PET-MAD-S 1.6 (machine-learned potential) run on Sr2PdGa3 in P-6m2 finished: elastic stiffness coefficient c44 = 25.81 GPa, νH = 0.265, polycrystalline P-wave velocity = 4.091 km/s, transverse acoustic velocity vT in polycrystalline form = 2.313 km/s, θD from elastic constants = 261.6 K
PET-OMat-S (machine-learned potential) run on C5 Si2 Ti2 W1 in R3m finished: elastic stiffness coefficient c44 = 30.85 GPa, νH = 0.346
vdW-DF-C09 run on ZnIn2Se4 (zinc indium selenide) in P-42m finished: elastic stiffness coefficient c44 = 29.01 GPa, νH = 0.300, polycrystalline P-wave velocity = 3.588 km/s, transverse acoustic velocity vT in polycrystalline form = 1.918 km/s, θD from elastic constants = 213.7 K
MACE-MPA-0 (machine-learned potential) run on Al1 As2 Ba1 O8 in P-3m1 finished: elastic stiffness coefficient c44 = 20.14 GPa, maximum phonon frequency at Γ (simulation cell) = 870.6 1/cm, νH = 0.315, polycrystalline P-wave velocity = 5.249 km/s, transverse acoustic velocity vT in polycrystalline form = 2.726 km/s, θD from elastic constants = 362.6 K